First-principles data

Within r²SCAN, YTa2Fe9 in R-3m is found to have a nearest neighbours (Fe–Fe) of 2.39 Å, a nearest neighbours (Ta–Fe) of 2.81 Å and a nearest neighbours (Y–Fe) of 2.85 Å.
CuMg4O5 in C2/m was studied in r2SCAN shifted to the HSE06 gap, where its onset of direct absorption at 1 per μm equals 3.68 eV, its calculated onset above band gap equals 0.05 eV, its onset of direct absorption at 10 per μm equals 3.70 eV, its direct absorption at 589 nm equals 0.00 per μm and its efficiency of an ideal solar cell 0.5 μm thick by direct absorption equals 0.5 %.